Computed values

Compound & Case & Theory & Remark & Free surface segregation energy E$_{seg}$ (bulk Mo substitutional reference, most stable site on either fracture surface, exothermic negative) [eV] \\
\hline
Sn-doped Σ3 (112)[1$\bar{1}$0] symmetric tilt grain boundary in bcc Mo & one solute atom per 0.73 nm² & r2SCAN & not checked against measurements & -2.60 \\